At the DFT-PBEsol level, the orthorhombic platinum nickel silicide PtNiSi2 (100) surface (Pmn21, #31) (film thickness 10.6 Å) (remark: doubtful: it includes the strain energy of another functional's geometry) shows a surface energy of 1.84 J/m2.
According to PET-OMAD-S (machine-learned potential), the β-germanium(IV) nitride (0001) surface (P63/m, #176) (film thickness 7.7 Å) has a surface energy of 2.10 J/m2.
According to DFT-r2SCAN, the (11-20) surface of CdZn3O4 (P3m1) (6.6 Å film) (remark: doubtful: it includes the strain energy of another functional's geometry) has a surface energy of 0.95 J/m2.
According to DFT-PBEsol, the trigonal Al2NP (11-20) surface (P3m1, #156) (film thickness 8.6 Å) has a surface energy of 0.41 J/m2.
According to DFT-PBEsol, the tetragonal calcium nickel phosphide CaNi2P2 (100) surface (I4/mmm, #139) (film thickness 5.8 Å) has a surface energy of 1.38 J/m2.
According to DFT-PBEsol, the orthorhombic NiTiSi (100) surface (film thickness 9.2 Å) (remark: doubtful: it includes the strain energy of another functional's geometry) has a surface energy of 3.08 J/m2.
According to DFT-PBEsol, the (11-20) surface of LaYAl6 (P-6m2) (12.9 Å film) has a surface energy of 1.30 J/m2.
At the DFT (LDA) level, the trigonal ordered Mg0.5Cd0.5Se (11-20) surface (P3m1, #156) (film thickness 8.6 Å) (remark: doubtful: it includes the strain energy of another functional's geometry) shows a surface energy of 0.44 J/m2.
At the DFT-PBEsol level, the tetragonal indium gallium arsenide In2GaAs3 (100) surface (I-4m2, #119) (film thickness 8.4 Å) shows a surface energy of 0.57 J/m2.
According to r²SCAN+rVV10, the hexagonal titanium(II) sulfide (11-20) surface (P-6m2, #187) (film thickness 6.5 Å) (remark: doubtful: it includes the strain energy of another functional's geometry) has a surface energy of 1.93 J/m2.
According to DFT-PBEsol, the monoclinic ordered Ta0.25Nb0.75As0.25P0.75 (010) surface (Cm, #8) (film thickness 8.4 Å) has a surface energy of 2.91 J/m2.
According to MACE-MPA-0 (machine-learned potential), the (11-20) surface of MnFeNi (P3m1) (4.9 Å film) has a surface energy of 2.41 J/m2.
According to DFT-PBEsol, the tetragonal intermetallic Hf2Au (110) surface (I4/mmm, #139) (film thickness 11.3 Å) has a surface energy of 2.12 J/m2.
At the PET-OMAD-S (machine-learned potential) level, the monoclinic BiSb3Se2Te4 (010) surface (Cm, #8) (film thickness 4.2 Å) shows a surface energy of 0.24 J/m2.
According to vdW-DF-cx, the orthorhombic copper silver sulfide (010) surface (Cmcm, #63) (film thickness 10.1 Å) (remark: doubtful: it includes the strain energy of another functional's geometry) has a surface energy of 0.67 J/m2.
At the DFT-PBEsol level, the trigonal gallium aluminum nitride Ga5AlN6 (10-10) surface (P31m, #157) (film thickness 9.5 Å) shows a surface energy of 1.88 J/m2.